Simulation summary

According to harmonic transition-state theory on rev-vdW-DF2, the bond scission of adsorbed CH₃NH₂ that gives CH₃NH* and H* on molybdenum (111) (remark: this method missed its lab check on barriers) has a 200 °C forward rate constant, log10(k/s⁻¹) of 6.1, a 300 °C forward rate constant, log10(k/s⁻¹) of 7.1, a 400 °C forward rate constant, log10(k/s⁻¹) of 7.9, a log10 of the reverse rate constant in s⁻¹ at 300 °C, per site at unit coverages of 0.5 and a common logarithm of the reaction probability per molecule striking the surface from the gas at 300 °C of 0.0.